Simulation summary

C15 LaPt2 by GGA-PBEsol -> logarithmically averaged phonon energy ħω_log including SOC 10.6 meV, λ⟨ω²⟩ with SOC 31 meV²
Th2PdC2 (space group I4/mmm) by GGA-PBEsol -> logarithmically averaged phonon energy ħω_log including SOC 29.4 meV, λ⟨ω²⟩ with SOC 468 meV²
BaHg (space group No. 221) by GGA-PBEsol -> logarithmically averaged phonon energy ħω_log including SOC 6.1 meV, λL (clean limit, with SOC) 51 nm, ξ_clean (incl. spin-orbit coupling) 2741 nm, λ⟨ω²⟩ with SOC 22 meV²
BaPb (space group No. 63) by GGA-PBEsol -> logarithmically averaged phonon energy ħω_log including SOC 6.5 meV, λ⟨ω²⟩ with SOC 14 meV²